Calculated properties

According to PBEsol on r²SCAN+rVV10 geometries, a tetragonal PbTiO3(001) thin film (space group P4mm) with rhodium (001) top and bottom electrodes shorted together (TiO2-terminated bottom, PbO-terminated top, 16 cation monolayers, fcc Rh electrodes strained to match the film, abrupt single-domain supercell, polarization pointing toward the top electrode) (remark: not checked against measurements) has an out-of-plane internal field E_int in the film (positive if parallel to the polarization) of 0.1 MV/cm.
According to r²SCAN on r²SCAN+rVV10 geometries, Br-doped 2H-MoTe2 (P63/mmc) with 1% of Te sites substituted (2.6×10²⁰ cm⁻³) (bulk van der Waals crystal, ordered neutral dopants, lattice fixed at undoped-host r2SCAN+rVV10 values, m (Cs) site, without spin-orbit coupling) (remark: not checked against measurements; another form is close in energy, and other methods may prefer it) has an energy of the conduction valley at K relative to the band edge in the undoped host of 0.138 eV, a change on doping of the K conduction-band valley energy relative to E_C of -0.012 eV, an E_VBM − E_v(K) in the undoped host of 0.071 eV and a doping-induced change in the depth of the K valence valley below the VBM of -0.004 eV.
At the DFT-HSE06 level, interstitial H near the interface of SiO2 on relaxed Si0.25Ge0.75(001) (8.7 Å into Si0.25Ge0.75 from interface 1, bonded to 1 Ge + 1 Si at charge +1 and to 1 Si at charge -1) (remark: one site in one model; a metastable level; its depth differs with its charge; this method missed its lab check) shows an E_t − E_v (+1/0), Si0.25Ge0.75 of 0.63 eV, a depth of the (+1/0) level below the Si0.25Ge0.75 conduction band minimum of 0.20 eV, a +1/0 trap level above the valence band edge of amorphous SiO2 of 5.00 eV, an E_CBM(a-SiO2) − ε(+1/0) of 2.47 eV, an E_t − E_v (0/-1), Si0.25Ge0.75 of 0.21 eV and a depth of the (0/-1) level below the Si0.25Ge0.75 conduction band minimum of 0.62 eV.
According to DFT-r2SCAN, oxygen diffusing interstitially in Ti3SiC2 (P63/mmc) (at the energy minimum O displaces one C atom and sits on its lattice site) (remark: not checked against measurements; the lowest interstitial has a host atom off its site, which may take a high barrier to reach; reaching this path from the most stable site may cost more) has an activation energy for migration in the (001) plane neglecting zero-point energy of 1.20 eV and a ZPE-corrected diffusion barrier in the (001) plane of 1.17 eV.
According to DFT-HSE06, the lanthanum-titanium pair (La_Hf–Ti_Hf) in ordered Hf0.5Zr0.5O2 (Pc) (polar orthorhombic phase, Hf and Zr in alternate (001) planes, charge 0, spin 1/2, about C1 symmetry, nucleus: Zr with 7 O at 2.03 to 2.24 Å, 3.21 Å from the atom with the most spin) (remark: hardly checked against measurements for such a metal; a lower, rearranged state exists; the isotropic part lacks core polarization) has a ⁹¹Zr dipolar hyperfine term T (A∥ = a_iso + 2T) of -0.30 MHz.
According to DFT-HSE06, the sulfur-oxygen pair (S_O–O_i) in low quartz (SiO2) (global-minimum configuration found for each charge state) (remark: not checked against measurements) has a ΔE_f (q = 0) at a hydrostatic volume change ΔV/V_0 = -1.5% of 124 meV, a ΔE_f (q = 0) at a hydrostatic volume change ΔV/V_0 = +1.5% of -120 meV, a ΔE_form (-2% biaxial strain, (001) plane, q = 0) of 266 meV, a ΔE_form (+2% biaxial strain, (001) plane, q = 0) of -250 meV, a ΔE_form (-1% strain, uniaxial stress ∥ [100], q = 0, most stable orientation) of 58 meV and a ΔE_form (+1% strain, uniaxial stress ∥ [100], q = 0, most stable orientation) of -76 meV.
At the ωB97M-V/SMD//B3LYP-D4 with no outer waters level, aqueous [Cd(C2H4NO2)(OH)(H2O)4] (octahedral, singlet, ligand bound by 1 amine N; ligand, in any protonation state: glycinate) shows a net atomic charge of cadmium from intrinsic atomic orbitals of 1.53 e, an IAO charge on the glycinate ligand of -0.74 e, an IAO fragment charge of the hydroxido ligand of -0.82 e, an average IAO charge per water ligand of 0.01 e and a most positive IAO partial charge among the hydrogen atoms of 0.425 e.
According to DFT-r2SCAN, a Zn atom (bonded to 4 O at 1.87 to 2.12 Å) in amorphous multicomponent oxide with In, Ga and Zn cations in a mole ratio of 1:4:1 (defect-free, melt-quenched sample 4) (remark: such values missed their lab check; a learned potential made the glass) has a ⁶⁷Zn NQCC (C_Q) of 28.8 MHz and an electric-field-gradient (EFG) asymmetry η of 0.67.
At the DFT-r2SCAN level, an oxygen interstitial defect (O_i) in 2H-AlN (overall spin moment 1 μB when the defect charge is +1, 0 μB when it is 0) (remark: the same atoms are lower as another defect; such barriers missed their lab check, and real ones can be far lower) shows a classical barrier to hole trapping by the defect in charge state 0, from configuration-coordinate curves of 0.13 eV.
According to LAK on r²SCAN geometries, an O atom (bonded to 1 In, 1 Ga and 1 Zn; 3.08 Å from the defect) at an O vacancy with one H 4.2 Å away (charge -1; as H on metal; the missing O was bonded to 2 In, 1 Ga and 1 Zn; the metals nearest to the vacant site are In at 1.6 Å, In at 2.0 Å, Zn at 2.2 Å, Ga at 3.3 Å and Ga at 3.4 Å) in amorphous InGaZnO4 (remark: such values missed their lab check; a learned potential made the glass; metals trap two of the electrons, and in HSE06 such forms are almost never as stable as charge +1) has a ¹⁷O quadrupole coupling constant (C_Q) of 4.41 MHz.
At the RPBE//rev-vdW-DF2 level, the splitting of surface-bound SiCl3F into surface-bound SiCl2F and one chlorine adatom on the nickel/silicon-terminated (010) face of NiSi (b the shortest axis, c the longest) shows a transition-state energy relative to the gas-phase reactant of 1.16 eV.
According to r²SCAN with HSE06 band edges, a substitutional vanadium impurity at the indium site in ordered In0.125Al0.875N (Cm) (chemically ordered alloy) (remark: this method missed its lab check) has a maximum stable charge state of 2 e and a q_min (lowest stable charge state) of 0.00 e.
At the DFT-r2SCAN level, an O atom (bonded to 3 Ga; 2.76 Å from the defect) at an O vacancy (charge +2; the missing O was bonded to 3 Ga; nearest metals Ga at 1.7 Å, Ga at 2.0 Å, Ga at 2.8 Å, Ga at 3.3 Å and Ga at 3.3 Å) in amorphous-phase Ga2O3 (remark: such values missed their lab check; a learned potential made the glass; includes a lasting rearrangement of the glass) shows a ¹⁷O quadrupole coupling constant (C_Q) of 4.01 MHz and an electric-field-gradient (EFG) asymmetry η of 0.56.
At the DLPNO-CCSD(T)/CBS//B3LYP-D4 plus ωB97M-V/SMD solvation level, the cleavage of the Si–H bond in SiH2(SiH3)-H (Si cluster model) by aqueous NH2O⁻ (associative attack at 1 molar etchant, with 3 more water molecules included explicitly) (remark: this method missed its lab check; the change with temperature is unreliable) shows a log10(k_Eyring/s⁻¹) per bond at 80 °C with 1 mol/L etchant of -0.1.
According to RPBE on rescaled rev-vdW-DF2 geometries, outward hopping of F atoms at the stepped (211) facet of Ir (fluorine overlayer of 5.5 atoms/nm² (4 per cell), most loosely bound atom migrating from its most stable interstitial site in the top 2.15 Å to its most stable adsorption site, others left adsorbed) (remark: not checked against measurements; a host atom moved far off its site; metastable, as a structure with a displaced host atom lies lower; the saddle leads to a state with a displaced host atom) has a ZPE-uncorrected overall barrier of 0.07 eV.
According to transition-state theory with Eckart tunneling on PW6B95-D3(BJ)//ωB97X-D3(BJ), the vapor-phase conversion of ZrCl4 to Zr(N(CH3)2)Cl3 by protonolysis with HN(CH3)2 (byproduct HCl) (remark: the same calculation in ωB97M-V missed its lab check on rates) has a log10 of the high-pressure-limit rate constant (cm³ molecule⁻¹ s⁻¹) at 100 °C of -21.9, a log10 of the high-pressure-limit rate constant (cm³ molecule⁻¹ s⁻¹) at 200 °C of -20.1, a log10 of the high-pressure-limit rate constant (cm³ molecule⁻¹ s⁻¹) at 300 °C of -19.0 and a log10 of the high-pressure-limit rate constant (cm³ molecule⁻¹ s⁻¹) at 400 °C of -18.1.
According to harmonic transition-state theory on rev-vdW-DF2, SiH3N(CH3)2* → SiH2N(CH3)2* + H* on Si-terminated C54-TiSi2(111) with 13.2 F/nm² preadsorbed (periodic surface cell of 1.36 square nanometres) (remark: this method missed its lab check on clean surfaces' barriers; the surface itself rearranges; the layer rearranges into a lower form than its reference; it may split as it lands; the layer has a lower arrangement that the search missed; the barrier may be too high, as the path starts above the reactants' lowest state; counts from the reactant's rearranged layer; the top may be too high, as its layer is in a higher form than the reactant's; the search may have missed a lower arrangement of the layer; may include a further rebuilding of the surface; the layer is metastable; may be too fast, as any rise to the separated fragments isn't counted) has a log10 of the rate constant of the forward reaction in s⁻¹ at 200 °C of 1.2, a log10 of the rate constant of the forward reaction in s⁻¹ at 300 °C of 3.5 and a log10 of the rate constant of the forward reaction in s⁻¹ at 400 °C of 5.1.
According to rev-vdW-DF2, a bilayer of MoSiGeN4 (N-Ge-N-Mo-N-Si-N from the bottom) on MoSi2N4 in AbBcBbA CaAbAaC stacking (sites lettered from the bottom, anions in capitals, strained to a common lattice) (remark: not checked against measurements) has a valence-band maximum (VBM) vs. vacuum above the slab of -5.006 eV and a vacuum-aligned CBM (top-side vacuum reference) of -3.942 eV.
At the DFT-r2SCAN level, an H atom (neighbours Ga at 1.62 Å (which has 3 O), Zn at 1.88 Å (3 O); nearest O at 2.55 and 2.72 Å) at an O vacancy holding one H (charge 0; as H on metal; the missing O was bonded to 2 Ga and 1 Zn; nearest metals Ga at 1.7 Å, Ga at 1.9 Å, Zn at 2.0 Å, Zn at 3.1 Å and Ga at 3.3 Å) in Ga-Zn-O in the amorphous phase (Ga:Zn at. ratio 2:1) (remark: not checked against measurements; a learned potential made the glass; it may ionize in a larger cell; this form is never the stable one in HSE06) shows a Fermi contact term of the ¹H hyperfine interaction of 99 MHz, a ¹H hyperfine coupling tensor principal component (smallest in magnitude) of 95.0 MHz, a middle eigenvalue of the ¹H hyperfine matrix (ordered by magnitude) of 97.0 MHz and a ¹H HFCC (largest-magnitude principal component) of 106 MHz.
At the rev-vdW-DF2 level, the band of the P-Zn stretch of Zn bonded to C and P (mixed with the motion of the slab's own bonds; one mode per cell) at the reacting site after the step Zn(CH3)2(g) + H* → ZnCH3* + CH4(g) (at a surface P atom; with one H on each dimer) on In0.5Ga0.5P(001)-2x2 covered with H (slab model with a cell area of 1.3 nm²) (remark: the product may have lower forms) shows a wave number (harmonic) of 367 cm^-1.
At the DFT-HSE06 level, monoclinic (P21/c) Hf0.5Zr0.5O2 with Sc on 9.38% of the cation sites and P on 9.38% of the cation sites (stress-free, one quasi-random Hf13Zr13Sc3P3O64 cell) (remark: not checked against measurements) shows a calculated bandgap (counting any defect levels) of 5.25 eV.
According to LAK on r²SCAN+rVV10 geometries, substitutionally doped 2H-MoTe2 (P63/mmc, F on Te, site fraction 6.25%, N_F = 1.6×10²¹ cm⁻³) (bulk layered crystal, periodic neutral dopants, undoped r2SCAN+rVV10 lattice, site symmetry 3m, no SOC) (remark: not checked against measurements; another form is close in energy, and other methods may prefer it) has a calculated average position of the spin-majority impurity-derived gap band with respect to the valence band top of 0.44 eV, a calculated bottom of the majority-spin impurity band in the band gap, measured from the valence band maximum of -0.01 eV, a calculated in-gap IB maximum, E_max − E_v (majority spin) of 0.87 eV, an occupancy of the majority-spin in-gap impurity band of 50 %, a F contribution to the majority-spin impurity band in the band gap of 0.0 % and a proportion of the impurity-induced majority-spin gap states on the fluorine atom's nearest neighbours of 69 %.
At the G0W0@ωB97X-D3(BJ)//ωB97X-D3(BJ) level, gaseous SiPh(OMe) (name: methoxo(phenyl)silicon) (remark: not checked against measurements) shows an E_B of occupied level 15 (numbered from the HOMO, degenerate levels grouped) of 22.6 eV, an E_B of occupied level 16 (numbered from the HOMO, degenerate levels grouped) of 23.4 eV, an E_B of occupied level 17 (numbered from the HOMO, degenerate levels grouped) of 26.2 eV and an E_B of occupied level 18 (numbered from the HOMO, degenerate levels grouped) of 31.2 eV.
According to harmonic transition-state theory on RPBE//rev-vdW-DF2, the reaction Hf(CH3O)(MeCp)2(CH3)(NH2)* + H* → Hf(CH3O)(MeCp)2(NH2)* + CH4* on Hf/N-terminated HfN(100) (remark: a lower path, on which other bonds change too, may exist; further bonds break past the saddle) has a log10 of the forward rate coefficient in s⁻¹ per surface site at 200 °C, for unit coverages of the reactants of -5.1, a log10 of the forward rate coefficient in s⁻¹ per surface site at 300 °C, for unit coverages of the reactants of -2.0, a log10 of the forward rate coefficient in s⁻¹ per surface site at 400 °C, for unit coverages of the reactants of 0.3 and a log10 of the reverse rate constant in s⁻¹ at 300 °C, per site at unit coverages of -7.1.